[HSE06 hybrid DFT] zirconium-aluminum-oxygen glass (18.2 at.% Zr, 18.2 at.% Al and 63.6 at.% O), cobalt at an interstitial site, site-to-site average (remark: this method failed its lab check; a learned potential made the glass; only 3 of 6 sites gave a value): U_eff = E(q+1) + E(q−1) − 2E(q) at q = +3 = 1.01 eV
[r²SCAN with HSE06 band edges] PKU-5 (Al4B6O15), interstitial B (remark: further charges may be stable): (3+/+) charge transition level above the VBM = 2.76 eV, (3+/+) charge transition level below the CBM = 5.00 eV, (+/0) charge transition level above the VBM = 3.86 eV, donor ionization energy (+/0) = 3.90 eV
[r²SCAN+rVV10] NiSb (0001) [P6_3/mmc] deposited on LaSn3 (111) [Pm-3m] (remark: the work of separation and contact potential missed their lab checks): work of separation per unit area = 1.63 J m⁻²
[r²SCAN + spin-orbit coupling] Ni4PtGa in Imma, no. 74: m_orb(Pt) for M ∥ b = 0.097 μ_B, orbital contribution to the Pt magnetic moment with spins oriented along the c axis = 0.082 μ_B
[r2SCAN meta-GGA] Fe6GaB2 in Immm, no. 71: elastic stiffness constant C55 = 50.3 GPa
[r2SCAN meta-GGA] Ca3IrSi3 in Cmcm, no. 63, Ir-193 Mossbauer data: Ir Mössbauer ΔEQ = 4.16 mm/s, iridium electric field gradient (Vzz) = 25.7 ×10²¹ V/m², Ir quadrupolar asymmetry parameter ηQ = 0.54
[r2SCAN meta-GGA] CrMn2CoN in P4/mmm, no. 123: Mn NQCC (absolute value) = 52.5 MHz, frequency of the uppermost Mn NQR line = 15.7 MHz, cobalt electric field gradient (Vzz) = -3.36 ×10²¹ V/m², Co quadrupolar asymmetry parameter ηQ = 0.00, Co NQCC (absolute value) = 34.2 MHz, frequency of the uppermost Co NQR line = 7.32 MHz
[r2SCAN meta-GGA] Sc3Mg2Ir in Cmmm: Bader partial charge averaged over Mg sites = -0.13 e
[r2SCAN meta-GGA] TiAu4 in I4/m: gold electric field gradient (Vzz) = -5.31 ×10²¹ V/m², Au quadrupolar asymmetry parameter ηQ = 0.18
[r2SCAN meta-GGA] Gd3RhAu2In3 in P-62m, no. 189, Au-197 Mossbauer data: Au Mössbauer ΔEQ = 3.13 mm/s, gold electric field gradient (Vzz) = 29.5 ×10²¹ V/m², Au quadrupolar asymmetry parameter ηQ = 0.07
[SCAN] LiF in Fm-3m, no. 225: longitudinal sound speed cl = 7.59 km s⁻¹, S-wave velocity VS = 4.63 km s⁻¹, ΘD = 764 K; vs measured: longitudinal speed of sound 7.149 km/s (NaCl structure, polycrystal, derived from elastic constants and density, VRH average), transverse speed of sound 4.301 km/s (rock salt, 295 K, adiabatic, Hill average from single-crystal constants, ultrasonic pulse), Debye temperature 740 K (calorimetric, specific heat)
[r2SCAN meta-GGA] LaAu2 in I4_1/amd, no. 141: gold electric field gradient (Vzz) = -30.8 ×10²¹ V/m², Au quadrupolar asymmetry parameter ηQ = 0.99